DFT results

monoclinic Hg1 Se1 Te4 Zn4 in Cm, no. 8 by HSE06 => ΔE_f -0.58 eV per atom